First-principles data

tetragonal Ba2Ca2As2O in I4/mmm, no. 139, at T = 300 K by r2SCAN+rVV10 → frequency at 50% cumulative lattice thermal conductivity for 100 nm grains 69 1/cm, frequency at 90% cumulative lattice thermal conductivity for 100 nm grains 279 1/cm